Calculated properties

1. V$_6$PtNi (space group Pm$\bar{3}$, no. 200), neutral missing platinum atom (Va$_{\mathrm{Pt}}$), 32-atom cell: HSE06 density of states within about 0.4 eV of the Fermi level 0.798 states/eV per atom
2. Ag$_3$Al$_5$ (space group P$\bar{4}$m2, no. 115): PBEsol density of states within about 0.4 eV of the Fermi level 0.367 states/eV per atom
3. Hf$_2$Cu$_3$Ga (space group Fmmm, no. 69), substitutional silver on the copper site (Ag$_{\mathrm{Cu}}$) (site 1 of 2), 16.7% Ag: r²SCAN density of states within about 0.4 eV of the Fermi level 0.638 states/eV per atom
4. Ag$_3$SnSe$_4$ (space group I$\bar{4}$2m, no. 121), substitutional cadmium on the silver site (Cd$_{\mathrm{Ag}}$) (site 2 of 2), 1 in 12: PBEsol density of states within about 0.4 eV of the Fermi level 0.436 states/eV per atom
5. NiAs-type PtSn (space group P6$_3$/mmc, no. 194), substitutional iridium on the platinum site (Ir$_{\mathrm{Pt}}$), 1 in 16: r²SCAN (remark: doubtful) density of states within about 0.4 eV of the Fermi level 0.318 states/eV per atom
6. Ta2Al (space group I41/amd): HSE06 density of states within about 0.4 eV of the Fermi level 0.378 states/eV per atom
7. NbV$_3$Te$_8$ (space group R$\bar{3}$m, no. 166): rVV10 density of states within about 0.4 eV of the Fermi level 0.766 states/eV per atom, spin polarisation near the Fermi level 33.21 %, shear modulus (Hill average) 16.09 GPa, Young's modulus (Hill average) 41.11 GPa, elastic constant C11 69.75 GPa, elastic constant C12 19.84 GPa
8. alpha′-Ag3In (space group Pm-3m), Ni substituting for Ag, 8.33% Ni: r²SCAN density of states within about 0.4 eV of the Fermi level 0.333 states/eV per atom